{"formula": "tBuNHNH2 adsorbed on α-cristobalite SiO2(101) with 4.9 single silanols per nm²", "case": "coverage 0.61 per nm², intact", "xc": "r2SCAN+rVV10", "q_ads (Bader, net) [e]": 0.13, "vacuum energy level shift on adsorption [eV]": -0.76}